Task: estimate the r2SCAN result for an In atom (bonded to 6 O at 2.08 to 2.36 Å) in amorphous In-Ga-Zn oxide (In:Ga:Zn = 2:1:1) (defect-free, quenched sample 1) (remark: such values missed their lab check, which had only other elements; a learned potential made the glass).
Answer: quadrupole coupling C_Q of ¹¹⁵In 269 MHz and field-gradient asymmetry η 0.37

Q: What does transition-state theory on optB88-vdW//r2SCAN+rVV10 give for the reaction [C5H7O2]* + Ru(tmm)(CO)3 → [C5H7O2]Ru(tmm)(CO)2* + CO (Ru(tmm)(CO)3 = tricarbonyl(trimethylenemethane)ruthenium) at a full inhibitor layer of acetylacetone (enol) (bound by Hacac → C5H7O2* + ½ H2; 2.4 per nm²) on bare Pt(111) slab (1.67 nm² cell, gas at 10 Pa) (remark: not checked against measurements; an unconfirmed saddle; with estimated vibrations)?
A: The Arrhenius activation energy of the reaction from the adsorbed state (250 °C) is 1.71 eV, the log10 of the rate constant of the reaction from the adsorbed state in s⁻¹ (250 °C) is -4.7, the log10 of the reverse rate constant in s⁻¹ (250 °C) is 8.7 and the log10 of the reaction probability per collision (250 °C) is -15.7.